Fe2AgF7 [P-1, #2]
functional: r²SCAN
bulk modulus K: 62 GPa

ZrYAsS(001) slab [P4/nmm, #129]
functional: r²SCAN
E_vac − EF: 2.14 eV